Calculated properties

| Crystal | Symmetry | System | Method | Lattice thermal conductivity in its best direction at 300 K by the Boltzmann equation in PBEsol [W/(m K)] | Lattice thermal conductivity in its worst direction at 300 K by the Boltzmann equation in PBEsol [W/(m K)] | Ratio of the best direction's lattice thermal conductivity to the worst's at 300 K by the Boltzmann equation in PBEsol | Mean lattice thermal conductivity with one isotope of each element at 300 K by the Boltzmann equation in PBEsol [W/(m K)] | Mean width of the phonons, as a share of their frequency, at 300 K by the Boltzmann equation in PBEsol [%] | Free path beyond which half of the heat is carried at 300 K by the Boltzmann equation in PBEsol [nm] |
|---|---|---|---|---|---|---|---|---|---|
| K2Mg(CO3)2 | R-3m | temperature: 300 | GGA-PBEsol | 2.12 | 1.12 | 1.90 | 1.79 | 5.0 | 3.2 |